Calculated properties

According to transition-state theory on r²SCAN+rVV10, a single hafnium adatom at an A-type step, with its square microfacet, on Ag(111) (remark: this method missed its lab check on barriers; the adatom is metastable, as it's lower once it enters or rearranges the surface) has a terrace diffusion hop rate per path at 25 °C of 5.6e+10 s⁻¹.
According to HSE06 on r²SCAN geometries, an O atom (bonded to 1 In and 3 Zn; 2.16 Å from the defect) at an O vacancy with one H 2.6 Å away (charge -1; as H on metal; the missing O was bonded to 3 In and 1 Zn; the metals nearest to the vacant site are In at 1.8 Å, Zn at 2.3 Å, In at 2.3 Å, In at 2.6 Å and Zn at 2.8 Å) in amorphous In-Ga-Zn oxide (In:Ga:Zn = 2:1:3) (remark: such values missed their lab check; a learned potential made the glass; it may ionize in a larger cell; metals trap two of the electrons, and in HSE06 such forms are almost never as stable as charge +1) has a nuclear quadrupole coupling constant C_Q of ¹⁷O of 1.82 MHz.
At the RPBE//rev-vdW-DF2 level, the reaction Pt(CH2CHCH2)2* → Pt(CH2CHCH2)* + CH2CHCH2* on Si-terminated PtSi(011) (axes b < a < c) precovered with 3.8 CH2CHCH2 per nm² (periodic surface cell of 1.58 square nanometres) (remark: the layer rearranges into a higher form than its reference, and a lower one may exist; no saddle, and the path may rise further) shows a barrier along the proposed path, relative to the adsorbed reactant of 0.25 eV.
According to r²SCAN+rVV10, the band of the C-H stretch of CH bonded to three Si (one mode per cell) at the reacting site after the step PH3(g) → PH2* + H* (at the two atoms of one dimer (bare Si and bare C)) on clean Si(001)-2×1 (2.4 nm² cell) (remark: not checked against measurements; the product may have lower forms) has an IR intensity per cell from the dynamic dipole normal to the surface of 0.1 km/mol.
According to DD-PBE0 on HSE06 geometries, sulfur on the nitrogen site next to iron on the gallium site in hexagonal GaN (charge +1, spin 5/2, about C3v symmetry, nucleus: Ga with 4 N at 1.94 to 1.96 Å, 3.23 Å from the atom with the most spin, mean of 6 alike) (remark: the isotropic part lacks core polarization) has an isotropic hyperfine parameter a(⁶⁹Ga) of 8.14 MHz and an anisotropic part (A∥ − a_iso)/2 of the ⁶⁹Ga hyperfine interaction of 1.19 MHz.
At the harmonic transition-state theory on r²SCAN+rVV10//rev-vdW-DF2 level, the reaction AlH2* + CuI* → AlH2I* + Cu* on Al/Cu-terminated η2-CuAl(001) (axes b < c < a) (remark: the same calculation in rev-vdW-DF2 missed its lab check on barriers; the saddle is only one stage's, and another may be higher; DFT didn't follow the whole path) shows a log₁₀(k1/s⁻¹), forward step, per site with θ = 1 for each adsorbed reactant, T = 200 °C of 5.7, a log₁₀(k1/s⁻¹), forward step, per site with θ = 1 for each adsorbed reactant, T = 300 °C of 6.8, a log₁₀(k1/s⁻¹), forward step, per site with θ = 1 for each adsorbed reactant, T = 400 °C of 7.6 and a log10 of the reverse rate constant in s⁻¹ at 300 °C, per site at unit coverages of 11.9.
At the r²SCAN level, a palladium substitutional in diamond-cubic Ge in Fd3̄m (N↑ − N↓ equivalent to 1 μB at q = -1 and 0 μB at q = -2) (remark: the spin is unsure; one charge would lose its carrier to a band; this method missed its lab check) shows a charge-state transition level (-/2-) referenced to the VBM of 0.54 eV and a charge-state transition level (-/2-) under the CBM of -0.09 eV.
At the PBEsol on HSE06 geometries level, Cl on O's site next to F on O's site in monoclinic ZrO2 in P21/c (charge -1, spin 1/2, on the O site with 3 Zr at a mean 2.09 Å and the O site with 3 Zr at a mean 2.09 Å, about C1 symmetry, nucleus: Zr with 7 O at 2.06 to 2.29 Å, 3.26 Å from the atom with the most spin) (remark: hardly checked against measurements for such a metal; this charge is never the stable one; the orbital term is left out, and may be large; the isotropic part lacks core polarization) shows a Zr-91 spin-dipolar hyperfine constant A_dip (A∥ = A_iso + 2A_dip) of -2.58 MHz.
At the r²SCAN+rVV10 with PBEsol's Born charges and ε∞ level, Ca/Zr co-doped SrTiO₃ perovskite (1 Ca replacing Sr and 1 Zr replacing Ti per 8 f.u.) (one special quasirandom structure, stress-free geometry, space group P1, pseudocubic a ≤ b ≤ c, mechanically clamped single domain at 0 K) (remark: this method missed its lab check; the perovskite cell's tilts and polarity may come from its cation order; the cell is polar, so this may be a frozen ferroelectric's response; omits the quantum motion that keeps real SrTiO3 non-polar) shows an avg. static dielectric constant κ of 108, an a-axis static dielectric constant of 110, an εb(0) of 136 and a c-axis static dielectric constant of 80.0.
At the r²SCAN on HSE06 geometries level, carbon on the oxygen site in c-In₂O₃ (charge +3, spin 1/2, about C1 symmetry, nucleus: C with 2 O at 1.28 Å and 1 In at 2.12 Å, part of the defect, 2.12 Å from the atom with the most spin) (remark: this charge is never the stable one; in a test radical the isotropic part was over 25% off the all-electron value) shows a ¹³C isotropic hyperfine parameter a_iso of 112 MHz and a b(¹³C) (where A∥ = a + 2b) of 8.01 MHz.
According to optB88-vdW//rev-vdW-DF2, IrH(PF₃)₄ on N-precovered Ir(111) (3.7 N/nm²) (periodic surface cell of 1.61 square nanometres) (remark: the same calculation in rev-vdW-DF2 missed its lab check on clean surfaces; an adsorbed state may be short-lived) has an E_ads (negative if bound) of -0.93 eV and a change in adsorption energy relative to the clean surface (positive = weaker binding) of -0.05 eV.
At the PBEsol ΔSCF on r²SCAN+rVV10 geometries level, an O atom (in C10H24N3O3W; bonded to O and C) of the adsorbed product of the step O-W(NtBu)2(NMe2)* + O3 → O-W(NtBu)2(NMeCH2-OOOH)* (earlier: W(NtBu)2(NMe2)2 binds at O-H and loses NMe2 as HNMe2) on α-cristobalite SiO₂(101) surface with 4.9 single silanol groups per nm² (coverage 0.61 × 10¹⁴ cm⁻²) (remark: not checked against measurements; the product may have lower forms; less sure, as electrons probably drifted into a level that the hole pulls down) shows an O 1s core-level shift with respect to O bound to another O in gaseous O₃ of -2.38 eV.
According to HISS, B on C's site next to a vacancy of Si in 4H-SiC in P63mc (on the hexagonal site of C and the hexagonal site of Si, net spin 0 μB at charge +1 and 1 μB at charge 0) (remark: one charge is never the lowest (negative U); the same atoms are lower as another defect; the spin is unsure; it has rearranged away from the named sites; such values missed their lab check) has an E_rel (q = +1, from the q = 0 geometry) of 0.62 eV, a Huang–Rhys factor in charge state +1, starting from the geometry of charge state 0 of 14, a 1D effective phonon energy ħΩ, charge +1, +1/0 CCD of 39 meV, an E_rel (q = 0, from the q = +1 geometry) of 0.59 eV, a Huang–Rhys factor in charge state 0, starting from the geometry of charge state +1 of 13 and a 1D effective phonon energy ħΩ, charge 0, +1/0 CCD of 41 meV.
According to rev-vdW-DF2, CH₃NC(CH₃)NCH₂ on Cu(111) has a vibrational zero-point energy change accompanying adsorption of 0.03 eV, a Bader net charge Q_ads of -0.65 e, a ΔΦ (after minus before adsorption) at one adsorbate per 0.9 nm² of -1.19 eV and a highest-frequency harmonic mode of the adsorbate of 3056 cm⁻¹.
According to RPBE on rescaled r²SCAN geometries, a freestanding 1.77 nm thick membrane with (111) surface orientation, made of CoSi in P2₁3 (28-atomic-layer slab, asymmetrically terminated, top ending in Co and truncated 0.71 Å above the next Si layer) (remark: functionals differ widely on its moments) has a max. site magnetic moment of 0.56 Bohr magnetons, an algebraically smallest magnetic moment on any atom (largest moment defined as positive) of -0.10 Bohr magnetons and a sum of local magnetic moments per 56-atom cell of 4.62 Bohr magnetons.
At the HSE06 level, vanadium on the boron site in c-BN (remark: this method missed its lab check) shows a minimum stable charge q_min of -1 e.
According to rev-vdW-DF2, a parallel bilayer of CdI2-type ZnBr2 on HfSe2 in AbC BcA stacking (sites lettered from the bottom, anions in capitals, strained to a common lattice) (remark: not checked against measurements) has a change in electrostatic potential from the bottom vacuum to the top vacuum of 49.4 mV, an interlayer shear mode frequency in the rigid-layer approximation of 11.2 cm⁻¹ and a rigid-layer compressional mode frequency of 27.4 cm⁻¹.
According to HISS, near-interface Al_Ga in an a-Al₂O₃/a-InGaZnO₄ stack (a-InGaZnO₄ side, 2.2 Å from interface 1, site with 5 O nearest neighbors) (remark: one site in one model; includes a wider rearrangement of the stack; involves a charge at which the stack's own anions bond to each other; the same calculation in HSE06 missed its lab check) has an E(+2/0) − EV, with EV of amorphous InGaZnO₄ of 1.90 eV.
At the r²SCAN+rVV10 level, a (0001) slab in vacuum with 6 cation layers cleaved from bulk wurtzite ZnO (space group P6_3mc) (2×2 cell, 1 O²⁻ added on the positive face and 1 O²⁻ removed from the negative face per 36 Å² cell) (remark: not checked against measurements; unsure, as the film's gap is nearly or fully closed in r2SCAN+rVV10; rough) shows a ΔE(S→T) of 2.0 eV.
According to r²SCAN, an O atom (bonded to 4 In; 3.56 Å from the defect) at an O vacancy holding one H (charge +1; as H on metal; the missing O was bonded to 3 In and 1 Zn; nearest metals In at 1.8 Å, In at 2.0 Å, Zn at 2.2 Å, In at 2.4 Å and In at 3.4 Å) in a-InZnO (In:Zn = 5:1) (remark: such values missed their lab check; a learned potential made the glass; includes a lasting rearrangement of the glass) has a nuclear quadrupole coupling constant C_Q of ¹⁷O of -1.19 MHz and an electric-field-gradient (EFG) asymmetry η of 0.25.
At the optB86b-vdW on r²SCAN geometries level, Ge migration by the vacancy mechanism in NbAl3 in I4/mmm (on Al's site, paired with a vacancy of Al) (remark: not checked against measurements; activation energies built on it missed their lab check) shows an activation energy for migration within the (001) plane of 1.01 eV, an upper limit on the migration energy for diffusion in all three dimensions of 1.32 eV and a highest saddle-point energy for solute jumps, relative to the most stable solute–vacancy pair of 0.83 eV.
At the binary-encounter-Bethe (BEB) theory on Hartree-Fock orbitals with an ωB97M-V threshold level, gaseous BMe(OEt) (name: ethoxo(methyl)boron) (remark: this method missed its lab check) shows a peak value of the total electron ionisation cross-section Q_ion of 11.6 Å².
At the r²SCAN+rVV10 with HSE06 band edges level, interstitial F in MgZnSe2 in P-4m2 (an ordered alloy, in the growth that favours it most, with chemical potentials relative to the elements of -4.38 eV for F) (remark: a lower state may be missing; not checked against measurements) shows a formation energy in the +1 charge state with the Fermi level at the valence band maximum of 1.30 eV, a formation energy in the -1 charge state with the Fermi level at the valence band maximum of 2.66 eV and a midgap formation energy of 1.19 eV.
At the PBEsol on r²SCAN geometries level, the recoil ejection of F from the surface of TiN(100) slab, bare before N was replaced by 3 F at 1.4 per nm² (primary knock-on atom F, 2.01 Å deeper than the outermost atom, 5 F–Ti bonds to the slab, directed along the normal toward vacuum, 0.71 nm² cell, 0 K) (remark: not checked against measurements) shows a frozen-geometry removal energy E_rem of neutral F of 5.93 eV.
At the PBEsol on HSE06 geometries level, La on Hf's site next to La on Hf's site in HfSiO4 in I41/amd (charge 0, spin 1, about C1 symmetry, nucleus: La with 8 O at 2.26 to 2.48 Å, part of the defect, 4.83 Å from the atom with the most spin) (remark: the defect's images may have set the spin's place; the isotropic part lacks core polarization) shows a ¹³⁹La isotropic hyperfine coupling constant of -5.43 MHz and a ¹³⁹La dipolar hyperfine term A_dip (A∥ = A_iso + 2A_dip) of 15.8 MHz.
According to HSE06, an As vacancy with extra F near the Ga-terminated GaAs(001)/Al₂O₃ interface (1.7 Å deep in GaAs, from interface 1 at its cation-terminated top (001) face bordering Al₂O₃) (remark: one site in one model; includes a wider rearrangement of the stack; its depth differs with its charge; not checked against measurements) has a fluorine binding energy (positive when bound, relative to the free atom) for a charge-conserving reaction at q = -1 of 4.55 eV.
At the ωB97X-D3(BJ) level, the transition structure for formation of TaHF₄ and GeH₃F via gas-phase ligand exchange of TaF₅ with GeH₄ (on the singlet surface) shows a Ge···F separation in the nascent bond of 2.02 Å and a BO_Mayer(Ge–F) of the forming bond of 0.39.
According to HSE06, substitutional N on an O site with added H near the amorphous HfO₂/amorphous In₃GaZn₂O₈ interface (0.5 Å from interface 1 on the amorphous In₃GaZn₂O₈ side) (remark: one site in one model; includes a wider rearrangement of the stack; the passivant doesn't stay bonded at the defect; not checked against measurements) has a hydrogen binding energy (positive when bound, relative to the free atom) for a charge-conserving reaction at q = +5 of 2.75 eV, a hydrogen binding energy (positive when bound, relative to the free atom) for a charge-conserving reaction at q = +3 of 3.04 eV, a hydrogen binding energy (positive when bound, relative to the free atom) for a charge-conserving reaction at q = +2 of 3.44 eV, a binding energy with respect to atomic H (positive = exothermic binding) at EF = EV of amorphous In₃GaZn₂O₈ of 4.57 eV and an Eb(H) at EF = midgap of a-In₃GaZn₂O₈ (vs. free H atom, Eb > 0 means bound) of 3.44 eV.
At the r²SCAN level, a Ga atom (bonded to 4 O; to 5 O without the defect; 2.42 Å from the defect) at interstitial H (charge -1; as a hydroxyl; nearest metals Ga at 2.4 Å, In at 2.5 Å, In at 2.7 Å, In at 2.7 Å and In at 2.8 Å) in amorphous In-Ga oxide (In:Ga = 2:1) (remark: not checked against measurements; a learned potential made the glass; metals trap two of the electrons, and in HSE06 such forms are almost never as stable as charge +1; without the cell's charged background, about 0.2 eV higher per unit of positive charge; with the core hole its sign may differ) shows an initial-state ΔBE(Ga 1s) vs. the Ga mean in the defect-free film of 0.25 eV and an initial-state Ga 1s core-level binding energy shift relative to the same atom in the defect-free structure of 0.15 eV.
According to transition-state theory on r²SCAN+rVV10, the etch step CCl4(g) → CCl3 (near the surface, with no covalent bond to it) + Cl (on 1 Sn), where the CCl3 is held as a cation (CCl4 breaking its C-Cl bond) on bare rutile SnO2(110) (1.29 nm² cell) (remark: not checked against measurements; sensitive to the slab's thickness) has a log10 of the forward rate constant (s⁻¹) at 25 °C, starting from the adsorbed reactant of 5.9, a log10 of the forward rate constant (s⁻¹) at 250 °C, starting from the adsorbed reactant of 8.8 and a log10 of the forward rate constant (s⁻¹) at 600 °C, starting from the adsorbed reactant of 10.3.
At the r²SCAN+rVV10//rev-vdW-DF2 level, cleavage of SiH₃N(CH₃)₂* into SiH₂N(CH₃)₂* + H* on a Mo₃Si(110) slab terminated by Si and pre-covered by 3.7 N(CH₃)₂ per nm² (periodic surface cell of 1.35 square nanometres) (remark: the same calculation in rev-vdW-DF2 missed its lab check on clean surfaces' barriers; the layer rearranges into a higher form than its reference, and a lower one may exist; the search may have missed a lower arrangement of the layer; any barrier to entering the layer is left out) shows a transition-state energy referenced to the vapour-phase reactant of -1.31 eV.
According to r²SCAN on HSE06 geometries, zirconium on the gallium site next to lithium on the gallium site in monoclinic Ga₂O₃ (charge +1, spin 1, on the Ga site with 4 O at a mean 1.84 Å and the Ga site with 6 O at a mean 2.00 Å, about C1 symmetry, nucleus: O with 1 Li at 1.95 Å and 2 Ga at 2.01 to 2.02 Å, with the most spin) (remark: in a test radical the isotropic part was over 25% off the all-electron value) has a Fermi contact hyperfine coupling a_iso of ¹⁷O of -49.9 MHz and a ¹⁷O anisotropic HFCC A_aniso (A∥ = A_iso + 2A_aniso) of -62.8 MHz.